Simulation summary

## La2Au3Sb (Pmm2)
HSE results
calculated bandgap: 0.00 eV